r²SCAN+SOC predicts that WFeB in Pnma, orthorhombic has a magnetocrystalline anisotropy energy per unit volume of 3.12 MJ/m³ and a magnetocrystalline energy of 0.61 meV per magnetic atom.
r²SCAN+SOC predicts that Fe₃Ni₃Si₂ in Pmmm, orthorhombic has a magnetocrystalline anisotropy energy per unit volume of 0.0041 MJ/m³ and a magnetocrystalline energy of 0.0007 meV per magnetic atom.